Computed values

## ordered W0.5Mo0.5Co (Cmmm)
PBEsol results
remark: doubtful
average Fermi velocity: 4.558 10⁵ m/s

## tin triphosphide (Pmm2), cell parameters taken from SnAs3
PBEsol+D3(BJ) results
remark: doubtful
average Fermi velocity: 6.167 10⁵ m/s

## Sc2ZrIn (Pmmm)
r2SCAN results
average Fermi velocity: 2.426 10⁵ m/s
intraband plasma frequency ωp (isotropic average): 2.974 eV
(ρλ)_avg over directions: 17.83 10⁻¹⁶ Ω m²

## Pt2CdGa (P4/mmm)
HSE06 results
remark: doubtful
average Fermi velocity: 10.52 10⁵ m/s